Simulation summary

O4TiW (Cmmm) was studied in r2SCAN+U, where its calculated direct band gap equals 0.93 eV and its calculated SOC-corrected band gap equals 0.67 eV.

Ba7Fe(BO3)6 (R-3) was studied in r2SCAN+U, where its pressure shift rate of the highest-frequency vibrational mode equals 4.2 cm-1/GPa, its mode Grüneisen parameter γ of the highest optical phonon equals 0.22, its min. Grüneisen γ (modes ≥ 50 cm-1) equals -0.3 and its bulk modulus (K) equals 65 GPa.